Simulation summary

Crystal  Space group  Method  Result
Cu2CdGeTeS3  Cm  DFT (r2SCAN)  slope of E_g versus pressure 51.9 meV/GPa; computed hydrostatic deformation potential of the gap (dE_g/dlnV) -3.56 eV; computed V(∂E_g^dir/∂V) -3.56 eV; bulk modulus −V(∂P/∂V) 68.5 GPa
Sr2ScTaO6  No. 12  DFT (r2SCAN)  slope of E_g versus pressure 16.5 meV/GPa; computed hydrostatic deformation potential of the gap (dE_g/dlnV) -2.71 eV; computed V(∂E_g^dir/∂V) -3.12 eV; bulk modulus −V(∂P/∂V) 165 GPa
Na6Cu9(PO4)8  P-1  DFT (r2SCAN)  slope of E_g versus pressure -10.0 meV/GPa; computed hydrostatic deformation potential of the gap (dE_g/dlnV) 0.64 eV; logarithmic derivative of the magnetic moment with respect to volume -0.01; bulk modulus −V(∂P/∂V) 64.0 GPa
AlSe2  C2/m  r²SCAN+rVV10  slope of E_g versus pressure -21.9 meV/GPa; computed hydrostatic deformation potential of the gap (dE_g/dlnV) 0.46 eV; computed V(∂E_g^dir/∂V) 0.06 eV; bulk modulus −V(∂P/∂V) 20.9 GPa
TcBr3  No. 59  r²SCAN+rVV10  slope of E_g versus pressure -17.5 meV/GPa; computed hydrostatic deformation potential of the gap (dE_g/dlnV) 0.28 eV; computed V(∂E_g^dir/∂V) 0.38 eV; logarithmic derivative of the magnetic moment with respect to volume 0.46; bulk modulus −V(∂P/∂V) 15.9 GPa
Zn2SnGeN4  No. 82  DFT (r2SCAN)  slope of E_g versus pressure 24.4 meV/GPa; computed hydrostatic deformation potential of the gap (dE_g/dlnV) -4.09 eV; computed V(∂E_g^dir/∂V) -4.09 eV; bulk modulus −V(∂P/∂V) 168 GPa
Li2PtH6  Fm-3m  DFT (r2SCAN)  slope of E_g versus pressure -84.1 meV/GPa; computed hydrostatic deformation potential of the gap (dE_g/dlnV) 2.79 eV; computed V(∂E_g^dir/∂V) -0.02 eV; bulk modulus −V(∂P/∂V) 33.2 GPa
SrCrSn2F8  No. 47  r²SCAN+U  slope of E_g versus pressure -27.0 meV/GPa; computed hydrostatic deformation potential of the gap (dE_g/dlnV) 1.70 eV; computed V(∂E_g^dir/∂V) 1.60 eV; logarithmic derivative of the magnetic moment with respect to volume 0.06; bulk modulus −V(∂P/∂V) 62.9 GPa